Relaxed structures from a DFT study of these cases:
- an O vacancy with added 2 H near the interface of amorphous Al2O3 on amorphous SiO2
- an O vacancy near the interface of amorphous Al2O3 on amorphous SiO2

They can include metastable forms and reference structures, such as a clean host or a free molecule. Learned potentials proposed many of the starting structures, and made any amorphous part.

A periodic cell (Al52H2O147Si35, charge -1, net moment 1 μB), relaxed in r2SCAN:
236
Lattice="11 0 0 0 11 0 0 0 24.3453" pbc="T T T"
Al 2.367 8.455 0.018
Al 5.362 1.002 0.126
Al 2.49 2.897 0.116
O 2.86 6.344 0.164
Si 7.125 7.426 0.238
O 1.016 1.958 0.332
O 4.173 8.724 0.309
Si 8.883 5.158 0.418
O 4.072 2.156 0.48
Al 5.976 4.815 0.592
O 2.366 10.316 0.576
Al 0.848 0.226 0.75
Al 10.497 2.815 0.844
O 7.634 4.359 1.146
O 9.437 1.527 1.185
O 6.056 6.552 1.151
Al 9.854 7.755 1.219
O 8.098 8.319 1.233
Al 3.832 10.02 1.598
O 5.144 0.194 1.729
O 2.618 3.679 1.738
O 9.532 6.04 1.652
O 1.853 8.024 1.663
Al 2.365 6.338 1.893
O 5.414 4.105 2.079
Al 4.155 2.934 2.172
O 10.894 3.556 2.396
O 0.594 10.88 2.502
Al 8.504 1.284 2.589
O 10.512 8.524 2.59
Al 7.415 9.11 2.824
O 7.492 10.852 2.798
O 1.179 5.551 2.92
Al 5.427 6.806 2.888
O 5.797 8.495 2.901
Al 1.24 9.205 2.863
Al 7.117 4.123 3.018
Al 10.299 5.156 3.011
O 7.073 2.284 3.101
O 3.681 6.461 3.119
Al 1.508 3.696 3.165
O 3.043 9.899 3.16
Al 5.923 0.865 3.282
O 4.391 1.972 3.628
O 8.748 4.384 3.728
Al 0.301 0.878 3.942
O 1.616 2.025 3.908
O 6.366 5.646 3.894
O 9.59 1.391 3.991
O 8.39 8.42 4.096
O 10.161 6.282 4.342
Al 10.19 8.015 4.339
O 2.777 4.086 4.381
O 0.95 8.602 4.511
Al 3.019 5.784 4.703
Al 3.825 10.34 4.667
O 5.529 10.824 4.709
Al 3.132 2.372 4.987
Al 9.383 2.398 5.446
Al 9.141 5.201 5.391
O 10.838 3.359 5.495
O 0.228 10.919 5.491
O 2.974 0.582 5.61
O 3.537 8.855 5.594
Al 6.209 5.967 5.726
O 4.392 5.749 5.755
Al 7.881 8.224 5.803
O 7.982 6.4 6.006
O 1.952 6.612 6.008
Al 1.858 8.373 5.962
O 6.095 7.78 6.097
O 8.381 3.679 6.15
O 9.826 8.357 6.22
O 7.934 10.038 6.168
Al 6.457 0.034 6.28
O 6.547 1.694 6.546
Al 9.658 10.447 6.475
Al 1.583 0.201 6.615
O 3.484 3.025 6.679
O 9.48 1.254 6.771
O 10.32 5.531 6.767
Al 4.722 8.552 6.84
O 6.068 4.627 6.989
Al 10.897 3.935 7.136
Al 7.052 3.186 7.178
Al 4.313 4.608 7.219
O 1.691 9.555 7.375
O 5.562 10.021 7.388
O 1.226 1.506 7.725
Al 1.809 5.992 7.691
Al 9.859 6.962 7.658
O 1.484 4.279 7.755
O 3.502 5.982 8.213
O 9.994 10.495 8.244
Al 2.499 2.871 8.259
Al 10.474 1.305 8.374
O 10.089 3.091 8.518
O 0.532 7.001 8.489
O 3.998 8.61 8.467
O 8.764 8.096 8.601
O 8.76 5.61 8.784
O 7.23 3.242 8.98
O 4.114 3.777 8.977
Al 2.519 9.393 8.992
Al 5.696 9.36 9.085
Al 8.795 9.723 9.277
Al 8.835 3.957 9.455
Al 7.815 6.886 9.451
O 7.142 10.39 9.456
O 6.274 7.737 9.619
O 5.247 1.45 9.716
O 2.688 10.976 9.792
Al 5.634 3.386 9.941
O 1.974 2.718 9.973
Al 3.776 5.451 9.959
O 0.004 0.865 10.188
O 1.907 5.481 10.284
Al 0.801 6.898 10.254
Al 6.837 0.954 10.45
O 5.565 5.196 10.429
O 1.962 8.329 10.41
H 4.756 9.791 10.36
O 8.53 1.32 10.635
Al 4.289 0.332 10.706
Al 1.665 1.201 10.801
O 9.431 9.86 10.88
O 9.351 4.081 11.094
O 4.069 6.97 11.079
O 10.39 7.259 11.14
Si 9.738 0.394 11.167
O 7.844 6.646 11.197
Al 5.915 6.833 11.239
Al 1.694 3.92 11.328
O 6.325 2.741 11.46
Si 2.973 7.974 11.719
O 5.881 0.159 11.811
O 3.408 3.974 11.865
O 3.134 0.796 12.018
Si 9.153 7.064 12.14
O 1.018 2.277 12.208
H 3.545 9.203 12.254
O 0.919 4.869 12.594
O 10.114 0.661 12.71
Si 9.156 4.339 12.664
O 6.026 7.752 12.75
O 2.056 7.247 12.809
Si 6.52 3.105 13.021
O 9.494 5.842 13.122
O 8.625 8.242 13.111
O 7.63 4.221 13.173
Si 10.848 1.979 13.324
Si 6.144 0.271 13.422
O 9.913 3.237 13.54
Si 3.671 3.877 13.464
Si 1.62 5.873 13.603
Si 3.26 0.925 13.665
O 6.892 1.677 13.73
O 5.249 3.807 13.73
Si 7.124 8.4 13.735
O 6.948 10.008 13.958
O 4.68 0.32 14.105
O 3.086 2.475 14.078
O 2.963 5.141 14.207
O 2.158 0.005 14.403
O 0.234 1.617 14.843
O 0.654 6.384 14.77
O 7.046 7.753 15.222
Si 1.137 0.511 15.566
Si 10.971 6.472 16.205
O 0.291 10.295 16.164
O 9.784 5.391 16.439
O 10.336 7.941 16.467
O 1.948 1.215 16.755
Si 6.853 7.82 16.816
O 5.385 7.239 17.197
O 1.133 6.206 17.284
Si 10.686 9.293 17.272
O 7.064 9.393 17.295
O 7.792 6.713 17.538
O 8.147 1.159 17.575
O 1.698 3.654 17.655
Si 8.826 5.497 17.75
O 8.169 3.997 17.943
O 3.15 8.198 17.857
O 9.43 9.947 18.024
Si 1.898 2.119 18.074
Si 7.95 10.563 18.054
Si 1.855 5.15 18.245
O 3.42 5.594 18.262
Si 4.205 7.029 18.253
O 0.7 8.961 18.473
Si 8.003 2.494 18.561
O 3.309 1.951 18.856
O 9.736 6.031 18.991
Si 2.217 8.926 18.951
O 0.758 1.549 19.109
O 2.741 10.421 19.137
O 6.514 2.259 19.193
O 7.288 10.747 19.535
O 1.097 5.155 19.689
O 9.059 2.396 19.812
O 4.716 7.226 19.796
Si 3.349 0.699 19.888
Si 6.348 0.937 20.141
O 4.852 0.38 20.257
Si 10.666 5.681 20.279
O 2.351 8.082 20.324
Si 0.784 1.307 20.734
Si 3.689 7.501 21.035
O 2.351 1.053 21.135
O 9.702 4.653 21.07
Si 9.632 3.071 21.188
O 10.849 0.114 21.265
O 0.173 2.62 21.434
O 0.015 6.769 21.388
O 6.683 1.373 21.626
O 3.391 6.181 21.896
O 4.34 8.629 21.992
O 9.931 8.915 22.101
O 8.724 2.672 22.454
Si 10.061 10.454 22.539
Si 0.033 7.83 22.598
O 8.587 0.072 22.766
Si 7.741 1.443 22.829
O 1.534 8.36 22.875
O 2.49 4.058 23.218
Si 3.425 5.358 23.29
Si 5.059 9.16 23.314
O 5.14 10.734 23.334
O 6.47 8.373 23.489
O 4.957 4.905 23.59
O 8.015 6.246 23.871
O 10.83 10.499 23.939
O 10.53 7.342 24.055
O 6.892 1.729 24.165
O 9.985 4.178 24.212

A periodic cell (Al52H2O147Si35, charge -1, net moment 1 μB), relaxed in r2SCAN:
236
Lattice="11 0 0 0 11 0 0 0 24.3453" pbc="T T T"
Al 2.331 8.721 0.013
Al 5.345 0.995 0.14
Al 2.502 2.912 0.128
Si 7.111 7.415 0.194
O 4.155 8.674 0.248
O 2.973 6.146 0.271
O 1.021 1.989 0.355
Si 8.89 5.171 0.427
O 4.08 2.169 0.505
Al 5.991 4.801 0.582
O 2.506 10.405 0.644
Al 0.964 0.268 0.802
Al 10.498 2.834 0.87
O 6.052 6.552 1.134
O 9.411 1.567 1.188
O 7.643 4.369 1.159
Al 9.828 7.788 1.206
O 8.057 8.346 1.18
O 1.837 8.06 1.59
O 9.514 6.074 1.661
Al 4.095 9.809 1.735
O 5.178 0.214 1.753
O 2.6 3.659 1.765
Al 2.348 6.376 1.884
O 5.407 4.125 2.077
Al 4.147 2.951 2.178
O 10.871 3.586 2.423
O 0.64 10.903 2.522
Al 8.491 1.317 2.593
O 5.609 8.621 2.644
O 10.487 8.582 2.566
Al 7.328 9.152 2.741
Al 5.359 6.848 2.834
O 7.487 10.881 2.81
O 1.154 5.589 2.905
Al 1.27 9.216 2.857
Al 7.102 4.169 3.017
Al 10.276 5.193 3.034
O 7.066 2.321 3.118
Al 1.493 3.739 3.18
O 3.63 6.538 3.163
O 3.067 9.86 3.167
Al 5.909 0.91 3.305
O 4.388 2.016 3.644
O 8.713 4.443 3.74
Al 0.311 0.908 3.945
O 1.612 2.067 3.92
O 6.312 5.724 3.857
O 9.596 1.416 3.977
O 8.228 8.339 3.972
Al 10.151 8.057 4.285
O 2.747 4.141 4.403
O 10.157 6.316 4.375
O 0.977 8.546 4.464
Al 3.784 10.346 4.684
O 5.488 10.818 4.678
Al 2.979 5.832 4.768
Al 3.117 2.405 4.994
Al 9.373 2.426 5.43
Al 9.124 5.248 5.431
O 10.812 3.415 5.474
O 0.253 10.933 5.451
O 2.959 0.597 5.609
O 3.484 8.853 5.583
Al 6.182 6.014 5.708
Al 7.884 8.258 5.74
O 4.368 5.8 5.79
O 7.94 6.431 5.987
O 6.064 7.832 6.021
Al 1.799 8.365 5.973
O 9.772 8.604 5.971
O 8.36 3.69 6.137
O 1.929 6.62 6.13
O 7.858 10.079 6.11
Al 6.402 0.052 6.265
Al 9.622 10.43 6.385
O 6.501 1.723 6.464
Al 1.571 0.182 6.608
O 9.476 1.247 6.717
O 3.488 3.034 6.665
O 10.263 5.522 6.847
Al 4.692 8.561 6.8
O 6.056 4.648 6.959
Al 7.02 3.194 7.144
Al 10.901 3.917 7.138
Al 4.308 4.623 7.256
O 1.669 9.543 7.368
O 5.494 10.048 7.359
O 1.204 1.499 7.685
O 1.487 4.258 7.738
Al 1.827 5.971 7.858
Al 9.882 6.651 8.096
Al 2.504 2.85 8.247
O 9.949 10.453 8.167
Al 10.451 1.257 8.332
O 3.534 5.954 8.284
O 3.982 8.58 8.415
O 10.074 3.047 8.5
O 8.74 7.971 8.572
O 0.541 6.92 8.655
O 7.186 3.199 8.938
O 8.713 5.497 8.913
O 4.108 3.718 8.961
Al 5.652 9.331 9.049
Al 2.519 9.364 9.006
Al 8.787 9.636 9.205
O 7.136 10.321 9.374
Al 8.798 3.792 9.51
Al 7.711 6.811 9.474
O 6.218 7.707 9.59
O 5.243 1.399 9.708
O 2.712 10.987 9.721
O 1.94 2.663 9.936
Al 5.609 3.347 9.932
O 0.009 0.793 10.127
Al 3.751 5.419 10.06
O 1.884 5.396 10.24
Al 6.837 0.882 10.37
O 8.539 1.307 10.432
O 5.56 5.179 10.414
O 1.972 8.367 10.351
H 4.755 9.73 10.351
Al 0.917 6.929 10.531
Al 4.287 0.257 10.702
Al 1.669 1.139 10.76
O 9.379 9.837 10.817
O 10.272 7.208 11.02
Si 9.707 0.372 11.071
O 9.346 3.969 11.126
O 7.767 6.61 11.216
O 4.025 6.936 11.161
Al 1.661 3.853 11.265
Al 5.844 6.839 11.26
O 6.354 2.739 11.431
O 5.935 0.129 11.781
O 3.407 3.962 11.756
Si 3.044 8.101 11.893
O 3.145 0.808 11.98
Si 9.108 7.041 12.103
O 0.982 2.177 12.173
O 1.702 7.107 12.363
O 9.976 0.678 12.624
O 0.859 4.716 12.568
Si 9.171 4.308 12.683
O 6.039 7.812 12.718
Si 6.526 3.119 12.989
O 9.51 5.829 13.082
O 8.632 8.233 13.086
O 7.638 4.226 13.186
Si 10.795 1.923 13.283
H 3.567 8.238 13.309
Si 6.172 0.287 13.393
Si 3.662 3.923 13.364
Si 1.533 5.857 13.447
Si 3.275 0.969 13.621
O 9.914 3.211 13.58
O 6.912 1.698 13.702
O 5.236 3.841 13.65
Si 7.133 8.427 13.71
O 3.067 2.532 14.001
O 2.955 5.242 14.013
O 6.973 10.034 13.965
O 4.706 0.393 14.06
O 2.214 0.042 14.405
O 0.663 6.406 14.678
O 0.16 1.483 14.787
O 7.05 7.754 15.187
Si 1.148 0.484 15.543
Si 10.999 6.462 16.131
O 0.404 10.21 16.152
O 9.825 5.369 16.396
O 10.343 7.915 16.434
O 1.868 1.258 16.748
Si 6.883 7.823 16.779
O 1.179 6.208 17.194
O 5.416 7.277 17.206
Si 10.728 9.251 17.25
O 7.122 9.394 17.25
O 7.815 6.695 17.478
O 8.184 1.167 17.565
O 1.737 3.682 17.667
Si 8.861 5.494 17.703
O 8.207 3.994 17.932
O 3.204 8.27 17.902
O 9.486 9.963 17.975
Si 7.999 10.561 18.014
Si 1.902 2.142 18.075
Si 1.885 5.194 18.21
O 3.445 5.64 18.233
Si 4.238 7.069 18.26
O 0.705 8.89 18.476
Si 8.041 2.494 18.558
O 3.338 1.914 18.795
O 9.76 6.056 18.943
Si 2.211 8.919 18.993
O 0.787 1.629 19.166
O 6.565 2.246 19.219
O 2.652 10.43 19.268
O 7.325 10.716 19.493
O 1.127 5.238 19.656
O 9.1 2.403 19.808
O 4.74 7.208 19.814
Si 3.369 0.722 19.893
Si 6.388 0.894 20.122
O 4.877 0.364 20.209
Si 10.684 5.733 20.239
O 2.348 8.021 20.332
Si 0.844 1.373 20.786
O 9.742 4.687 21.029
Si 3.702 7.484 21.043
O 2.431 1.194 21.155
Si 9.618 3.113 21.186
O 0.014 0.109 21.335
O 10.985 6.83 21.361
O 0.132 2.62 21.518
O 6.738 1.229 21.629
O 4.324 8.683 21.937
O 3.438 6.201 21.963
O 9.947 8.983 22.159
O 8.611 2.803 22.407
Si 0.026 7.849 22.604
Si 10.177 10.509 22.604
Si 7.758 1.492 22.836
O 8.759 0.228 22.854
O 1.539 8.353 22.898
O 2.557 4.002 23.172
Si 3.491 5.304 23.313
Si 5.049 9.148 23.273
O 6.449 8.334 23.43
O 5.164 10.715 23.359
O 5.04 4.841 23.537
O 8.011 6.232 23.86
O 10.499 7.341 24.047
O 10.963 10.477 24.007
O 6.865 1.75 24.15
O 9.995 4.192 24.227

A periodic cell (Al52H2O147Si35, charge -2), relaxed in r2SCAN:
236
Lattice="11 0 0 0 11 0 0 0 24.3453" pbc="T T T"
Al 2.33 8.752 0.038
Al 2.496 2.918 0.144
Al 5.34 0.998 0.151
Si 7.1 7.435 0.207
O 1.005 2.003 0.348
O 2.975 6.148 0.297
O 4.151 8.694 0.257
Si 8.869 5.186 0.444
O 4.083 2.185 0.51
Al 5.969 4.828 0.605
O 2.495 10.431 0.646
Al 0.948 0.281 0.799
Al 10.482 2.846 0.874
O 6.041 6.577 1.15
O 9.399 1.571 1.183
O 7.619 4.383 1.162
Al 9.811 7.798 1.234
O 8.045 8.37 1.186
O 1.849 8.083 1.612
O 9.492 6.086 1.676
O 5.176 0.225 1.763
O 2.589 3.657 1.777
Al 4.12 9.8 1.78
Al 2.343 6.395 1.909
O 5.386 4.146 2.092
Al 4.139 2.962 2.193
O 10.856 3.591 2.425
O 0.623 10.92 2.518
Al 8.481 1.337 2.599
O 5.586 8.643 2.643
O 10.486 8.596 2.579
Al 7.314 9.172 2.759
O 7.481 10.899 2.814
O 1.129 5.594 2.881
Al 5.35 6.862 2.865
Al 1.272 9.241 2.879
Al 7.091 4.19 3.04
Al 10.261 5.198 3.049
O 7.051 2.34 3.115
Al 1.478 3.753 3.19
O 3.621 6.546 3.19
O 3.063 9.896 3.185
Al 5.899 0.93 3.328
O 4.381 2.038 3.659
O 8.706 4.457 3.741
Al 0.298 0.93 3.946
O 1.603 2.084 3.919
O 6.31 5.737 3.864
O 9.584 1.449 3.976
O 8.203 8.324 3.96
Al 10.156 8.058 4.298
O 2.719 4.157 4.422
O 10.167 6.316 4.394
O 0.985 8.544 4.47
Al 3.781 10.363 4.723
O 5.481 10.848 4.693
Al 2.993 5.835 4.818
Al 3.104 2.418 5.016
Al 9.363 2.443 5.447
O 0.23 10.965 5.44
O 10.794 3.447 5.482
Al 9.134 5.248 5.465
O 2.934 0.62 5.618
O 3.51 8.84 5.566
Al 6.195 6.02 5.735
Al 7.879 8.269 5.744
O 4.395 5.757 5.799
O 9.751 8.642 5.937
O 7.945 6.441 5.979
O 6.064 7.836 6.034
Al 1.825 8.377 5.977
O 8.333 3.696 6.129
O 7.834 10.095 6.098
O 1.957 6.633 6.161
Al 6.382 0.065 6.318
Al 9.606 10.448 6.37
O 6.484 1.738 6.529
Al 1.535 0.218 6.627
O 9.432 1.262 6.728
O 3.51 3.041 6.687
Al 4.699 8.576 6.827
O 10.245 5.509 6.889
O 6.095 4.675 7.001
Al 7.034 3.207 7.204
Al 10.937 3.916 7.164
Al 4.356 4.608 7.304
O 1.665 9.568 7.316
O 5.413 10.085 7.364
O 1.141 1.588 7.634
O 1.524 4.295 7.751
Al 1.891 5.999 7.912
O 9.994 10.437 8.126
Al 9.914 6.562 8.211
Al 2.511 2.865 8.251
O 3.608 5.957 8.293
Al 10.383 1.276 8.351
O 3.938 8.52 8.401
O 10.085 3.083 8.523
O 8.773 7.896 8.59
O 0.566 6.878 8.696
O 7.188 3.242 8.989
O 4.165 3.722 9.015
O 8.742 5.453 9.034
Al 2.507 9.405 8.975
Al 5.542 9.378 9.175
Al 8.85 9.577 9.154
O 7.206 10.24 9.188
O 2.661 0.147 9.452
Al 7.681 6.775 9.489
Al 8.801 3.722 9.602
O 6.222 7.746 9.654
O 5.38 1.475 9.853
O 1.938 2.734 9.932
O 0.041 0.809 10.1
O 8.627 1.324 10.098
Al 5.669 3.358 10.055
Al 3.86 5.486 10.069
Al 6.948 0.687 10.223
O 2.021 5.511 10.285
O 1.853 8.567 10.294
Al 4.245 0.186 10.362
O 5.657 5.265 10.394
Al 1.034 7.082 10.549
Al 1.684 1.17 10.7
O 9.388 9.871 10.776
Si 9.692 0.418 10.975
O 10.396 7.22 11.14
Al 1.742 3.927 11.24
O 9.213 3.865 11.266
O 7.831 6.686 11.251
Al 5.952 6.917 11.319
O 4.138 6.913 11.365
O 6.254 2.943 11.664
O 6.807 0.117 11.847
O 3.138 0.674 11.795
O 3.442 3.98 11.837
O 1.037 2.161 12.17
Si 9.178 7.058 12.153
H 3.355 9.173 12.37
O 9.837 0.844 12.514
O 0.796 4.75 12.459
O 1.86 7.065 12.592
Si 3.39 7.735 12.585
Si 9.155 4.275 12.816
O 6.114 7.936 12.773
O 9.49 5.817 13.125
Si 10.82 1.924 13.232
Si 6.483 3.193 13.214
O 8.717 8.247 13.159
Si 6.439 0.286 13.378
Si 3.402 0.782 13.424
Si 3.676 3.827 13.438
O 7.69 4.19 13.487
Si 1.462 5.731 13.509
O 4.837 0.127 13.645
O 10.048 3.246 13.685
Si 7.233 8.488 13.796
O 3.261 2.319 13.912
O 5.212 3.988 13.87
H 3.903 7.385 13.918
O 6.792 1.765 13.957
O 2.761 4.967 14.169
O 7.116 10.065 14.197
O 2.377 10.919 14.349
O 0.214 1.282 14.658
O 0.571 6.296 14.715
O 7.1 7.718 15.237
Si 1.272 0.387 15.439
O 0.57 10.116 16.127
Si 10.952 6.421 16.172
O 9.762 5.361 16.468
O 10.338 7.896 16.451
O 1.915 1.25 16.64
Si 6.871 7.82 16.817
O 1.144 6.162 17.225
O 5.391 7.268 17.213
Si 10.76 9.252 17.213
O 7.099 9.39 17.295
O 8.144 1.194 17.547
O 7.785 6.72 17.586
O 1.709 3.631 17.671
Si 8.821 5.508 17.781
O 9.506 10.033 17.844
O 3.127 8.171 17.876
Si 1.911 2.076 18.003
O 8.152 4.018 17.996
Si 8.003 10.581 17.983
Si 1.864 5.138 18.22
O 3.431 5.577 18.238
Si 4.207 7.017 18.253
O 0.663 8.9 18.505
Si 8.014 2.498 18.565
O 3.344 1.865 18.743
O 9.748 6.055 19.01
Si 2.187 8.879 18.974
O 0.798 1.513 19.078
O 6.547 2.243 19.238
O 2.72 10.37 19.176
O 7.377 10.732 19.492
O 1.115 5.188 19.672
Si 3.389 0.668 19.835
O 9.099 2.38 19.792
O 4.697 7.192 19.809
Si 6.405 0.879 20.126
O 4.896 0.337 20.192
Si 10.685 5.691 20.285
O 2.323 8.029 20.344
Si 0.843 1.319 20.709
O 2.422 1.101 21.088
O 9.725 4.644 21.059
Si 3.679 7.487 21.052
Si 9.653 3.062 21.17
O 10.946 0.121 21.3
O 0.201 2.623 21.402
O 0.021 6.755 21.429
O 6.749 1.228 21.629
O 4.322 8.683 21.935
O 3.421 6.207 21.978
O 9.995 8.947 22.127
O 8.72 2.674 22.425
Si 0.054 7.824 22.633
Si 10.165 10.477 22.585
Si 7.775 1.424 22.847
O 8.705 0.105 22.862
O 1.563 8.336 22.922
O 2.555 4.009 23.187
Si 3.483 5.315 23.333
Si 5.036 9.161 23.277
O 6.437 8.348 23.436
O 5.149 10.729 23.352
O 5.037 4.862 23.544
O 8.003 6.256 23.872
O 10.973 10.495 23.971
O 6.876 1.72 24.149
O 10.504 7.366 24.08
O 9.969 4.206 24.233

A periodic cell (Al52H2O147Si35, charge -2), relaxed in r2SCAN:
236
Lattice="11 0 0 0 11 0 0 0 24.3453" pbc="T T T"
Al 2.392 8.852 0.025
Al 5.362 0.99 0.148
Al 2.533 2.9 0.146
Si 7.188 7.461 0.138
O 1.013 2.031 0.307
O 4.22 8.786 0.262
Si 8.91 5.228 0.432
O 3.131 6.099 0.402
O 4.117 2.168 0.504
O 2.406 10.51 0.542
Al 5.989 4.962 0.655
Al 0.884 0.313 0.768
Al 10.538 2.907 0.861
O 6.178 6.662 1.103
O 8.166 8.451 1.064
O 9.469 1.617 1.165
O 7.661 4.438 1.152
Al 9.9 7.83 1.183
O 2.002 8.113 1.6
O 5.233 0.202 1.75
O 9.563 6.129 1.664
O 2.63 3.601 1.796
Al 4.366 9.666 1.884
Al 2.523 6.461 1.99
O 5.439 4.129 2.075
Al 4.2 2.953 2.174
O 10.947 3.642 2.417
Al 8.514 1.36 2.547
O 10.627 8.603 2.52
O 0.704 10.951 2.523
O 5.729 8.673 2.639
Al 7.464 9.183 2.623
Al 1.395 9.274 2.838
O 7.553 10.904 2.775
O 1.273 5.638 2.94
Al 7.09 4.193 3.044
Al 10.323 5.222 3.02
O 7.094 2.33 3.138
Al 1.565 3.796 3.203
O 3.189 9.85 3.193
Al 5.93 0.918 3.297
O 3.712 6.679 3.376
Al 5.473 7.105 3.556
O 4.418 2.027 3.652
O 8.746 4.474 3.701
O 8.353 8.265 3.782
Al 0.339 0.945 3.924
O 9.635 1.463 3.916
O 1.611 2.134 4.005
O 6.282 5.55 4.023
Al 10.281 8.047 4.218
O 2.842 4.18 4.433
O 10.235 6.306 4.392
O 1.087 8.55 4.437
O 5.5 10.817 4.637
Al 3.841 10.239 4.793
Al 2.976 5.868 4.863
Al 3.146 2.39 4.995
O 5.985 7.79 5.21
Al 9.335 2.454 5.352
O 10.713 3.531 5.434
Al 9.14 5.235 5.397
O 0.262 10.946 5.403
Al 7.926 8.242 5.514
O 2.979 0.544 5.631
O 3.531 8.738 5.679
O 9.815 8.616 5.844
Al 6.213 5.967 5.895
O 7.911 10.056 5.867
O 4.317 5.974 6.011
O 7.961 6.466 5.96
Al 1.829 8.337 5.986
O 8.245 3.657 6.056
O 1.847 6.593 6.214
Al 6.429 10.91 6.19
Al 9.636 10.409 6.281
Al 1.549 0.16 6.585
O 9.448 1.242 6.615
O 6.443 1.539 6.626
O 3.371 3.03 6.675
Al 4.84 8.085 6.797
O 5.922 4.436 6.892
O 10.164 5.522 6.918
Al 6.974 3.066 7.107
Al 10.829 3.929 7.114
O 5.653 9.675 7.116
Al 4.214 4.59 7.326
O 1.573 9.516 7.345
O 1.145 1.457 7.689
O 1.388 4.221 7.78
Al 1.673 5.942 7.931
Al 9.665 6.657 8.139
O 9.919 10.444 8.08
Al 10.351 1.249 8.254
Al 2.411 2.801 8.254
O 8.541 8.017 8.339
O 9.927 3.047 8.383
O 3.37 5.842 8.439
O 3.91 8.697 8.428
Al 7.004 6.956 8.607
O 0.36 6.912 8.716
O 8.357 5.606 8.809
O 7.157 3.186 8.935
O 4.107 3.531 8.937
Al 5.543 9.552 8.887
Al 2.38 9.309 8.966
Al 8.748 9.585 9.1
O 7.188 10.383 9.182
Al 8.743 3.968 9.369
O 4.963 0.188 9.524
Al 5.643 3.609 9.811
O 6.097 8.03 9.761
O 1.819 2.634 9.946
O 2.344 10.834 9.868
O 10.692 0.926 10.109
Al 3.577 5.386 10.229
O 1.672 5.373 10.293
Al 6.559 0.615 10.367
O 5.431 5.261 10.355
O 1.859 8.288 10.389
Al 0.709 6.873 10.556
Al 1.415 1.122 10.738
O 9.338 9.77 10.719
O 8.157 1.167 10.881
O 9.647 4.048 10.865
Al 3.946 10.825 10.894
H 3.931 9.188 10.988
Si 9.494 0.301 11.116
O 5.746 2.375 11.095
O 10.143 7.161 11.146
O 7.588 6.572 11.215
Al 5.862 6.977 11.231
Al 1.42 3.825 11.275
O 3.947 6.892 11.272
O 3.228 4.046 11.692
Si 2.875 8.038 11.736
O 5.657 10.852 11.819
O 2.947 0.712 12.052
Si 8.867 6.946 12.09
O 0.835 2.175 12.164
O 7.471 3.916 12.222
Si 9.062 4.2 12.367
O 1.65 7.032 12.402
O 10.033 0.472 12.642
Si 6.3 2.92 12.567
O 0.747 4.643 12.702
O 5.874 7.83 12.819
H 3.018 8.9 12.918
O 9.205 5.647 13.043
O 8.508 8.141 13.147
Si 10.637 1.856 13.247
O 9.575 3.036 13.348
Si 3.601 3.936 13.275
Si 5.993 0.167 13.384
O 6.708 1.626 13.45
O 5.207 3.823 13.365
Si 1.469 5.811 13.495
Si 3.147 0.957 13.66
Si 7.029 8.395 13.771
O 3.038 2.55 13.945
O 2.932 5.227 14.015
O 6.885 10.018 14.028
O 4.561 0.336 14.124
O 2.049 0.096 14.465
O 0.626 6.404 14.726
O 0.027 1.611 14.794
O 6.979 7.765 15.274
Si 0.977 0.58 15.574
Si 10.99 6.492 16.189
O 0.18 10.347 16.199
O 9.821 5.401 16.462
O 10.352 7.954 16.476
O 1.769 1.315 16.752
Si 6.859 7.836 16.866
O 1.175 6.239 17.25
O 5.419 7.234 17.298
Si 10.674 9.297 17.31
O 7.077 9.41 17.349
O 8.213 1.161 17.64
O 7.831 6.731 17.552
O 1.68 3.701 17.69
Si 8.867 5.521 17.776
O 3.203 8.236 17.927
O 8.226 4.012 17.976
Si 1.845 2.162 18.101
O 9.431 9.903 18.124
Si 7.97 10.568 18.121
Si 1.86 5.198 18.258
O 3.429 5.613 18.286
Si 4.225 7.039 18.334
O 0.735 8.97 18.468
Si 8.052 2.514 18.607
O 3.291 1.934 18.798
O 9.767 6.077 19.014
Si 2.233 8.932 19.008
O 0.747 1.606 19.178
O 6.549 2.291 19.203
O 2.722 10.431 19.247
O 7.291 10.776 19.588
O 1.111 5.211 19.701
Si 3.355 0.746 19.905
O 9.081 2.433 19.877
O 4.712 7.189 19.883
Si 6.368 0.99 20.179
O 4.864 0.457 20.263
Si 10.687 5.731 20.313
O 2.342 8.044 20.353
Si 0.816 1.39 20.808
O 9.707 4.709 21.096
Si 3.681 7.51 21.115
O 2.397 1.171 21.159
Si 9.644 3.128 21.252
O 10.926 0.183 21.371
O 0.066 6.812 21.414
O 0.193 2.703 21.49
O 6.716 1.444 21.651
O 4.327 8.731 21.952
O 3.429 6.247 22.057
O 10.013 8.962 22.127
O 8.744 2.714 22.514
Si 0.122 7.876 22.625
Si 10.096 10.493 22.605
O 8.614 0.108 22.765
Si 7.76 1.475 22.877
O 1.624 8.415 22.901
O 2.614 4.025 23.218
Si 5.107 9.203 23.263
O 5.235 10.771 23.292
Si 3.566 5.312 23.389
O 6.503 8.384 23.371
O 5.121 4.86 23.541
O 8.145 6.314 23.807
O 10.81 10.512 24.035
O 10.638 7.374 24.068
O 6.917 1.704 24.218
O 10.028 4.259 24.233
